Computed values

With WC, we obtain for a neutral Ba monovacancy (V$_{\mathrm{Ba}}$) (15-fold site) in monoclinic Ba$_2$YB$_2$O$_6$Cl in P2$_1$/m (calculated in a cell of 48 atoms) (remark: doubtful: the moment doesn't fit the electron count, so bands are partly filled on this k-mesh) a net spin moment of the cell of 1.752 μB and a largest spin moment on one atom of 0.363 μB.
Calculations on monoclinic ScWN$_3$ in P2$_1$/m with HSE06 hybrid DFT yield a computed band gap of 2.6 eV.